* Ba2MgAsP [Cmc21]: r²SCAN and r²SCAN+rVV10 largest Pockels coefficient 3.75 pm/V, largest n3r 84.9 pm/V, largest n3r over the permittivity along the field 5.51 pm/V